First-principles data

compound & symmetry & system & method & remark & result \\
\hline
InF$_{3}$ surface with (01$\bar{1}$2) orientation & - & top In atom (originally bonded to 6 F) carrying 1 OiPr (the surface has 1 F fewer), surface area of 1.17 nm² per cell & r2SCAN+rVV10 & - & Bader charge of the In atom 2.19 e; total Bader charge of the ligands -0.57 e; outward displacement of the In atom 0.02 Å; length of the In atom's shortest bond to the surface 2.08 Å; number of the In atom's remaining bonds to the surface 5 \\
Al$_{3}$O$_{3}$N glass & - & reaction Al-O + NH3 → Al-NH2 + H-O of one molecule with one Al-O bond, at one 1.86 Å bond picked as typical, with the attacked Al bonded to 5 O and 1 N, and the leaving O to 3 Al at angles of 129° and 140° to the bond, with the molecule beside it, before it reacts & r2SCAN+rVV10 & a learned potential made the glass; other bonds change too & Bader charge of the attacked Al 2.51 e; Bader charge of the leaving O -1.66 e; Bader charge of the molecule's N -1.43 e; Bader charge of the transferred H 0.37 e \\
zinc-blende GaP & F-43m & Si on Ga's site next to a vacancy of Ga, charge +1, spin 3/2, about Cs symmetry, nucleus: P with 4 Ga at 2.36 to 2.37 Å, 3.79 Å from the atom with the most spin, mean of 2 alike & DD-PBE0 on HSE06 geometries & the ground state is unsure & net spin on the atom (in its Voronoi cell) 0.051 electrons \\
gas-phase reaction MoOCl4 + Si(OH)3(Si(OH)3) → MoO(Si(OH)3)Cl3 + SiCl(OH)3 & - & second reactant: a molecular model of an oxygen vacancy, which is an Si-Si bond; surface modeled: silica & ωB97X-D3(BJ) & a species has a lower, rearranged form & reaction entropy at 298 K and 1 bar 10.9 J/(mol K); zero-point contribution to the reaction enthalpy 1.5 kJ/mol \\